Calculated properties

enargite-type Cu$_{3}$PS$_{4}$, +1.6% biaxial strain in the (001) plane, other dimensions held
functional: r2SCAN
frequency of the lowest Γ-point optical mode (negative values denote imaginary frequencies): 67.20 1/cm